Compound; Symmetry; Case; Theory; Remark; Result
zinc-blende boron nitride; -; Fe-on-B substitution (FeB), charge +1, atom: B with 4 N at 1.54 to 1.57 Å, 2.6 Å from the defect; r2SCAN; -; "B Bader charge q (ground state) 2.19 e; Bader charge difference Δq of B (defective minus pristine crystal) 0.00 e"
additional B atom in a-Ti42Si8N50; -; in one cell, at the highest saddle of the easiest endless path, with nearby atoms N 1.39, Si 1.90, Si 2.14, Ti 2.15 Å away; r2SCAN; a learned potential made the glass; "Bader atomic charge q(B) -0.02 e; approximate partial volume of B 3.3 Å3; displacement of the most displaced host atom (Ti) 0.38 Å"
TiSi2 (titanium disilicide); Cmcm; interstitial B (B_{i}) diffusion, on the way B takes a site of Si and pushes that atom out, at the highest saddle for diffusion along [001], B next to 2 Ti and 4 Si; r2SCAN; -; "q_Bader(B) -1.72 e; V_Bader(B) 11.5 Å3"